crystal & symmetry & case & functional & minimum O-Mo distance [Å] \\
\hline
cubic molybdenum (Mo) & Im$\bar{3}$m & Al_Mo + O_i defect complex, supercell: 108 sites, separation: 1.77 Å, shared host neighbors: none, Mo neighbors of O: 5 & DFT (r2SCAN) & 1.99 \\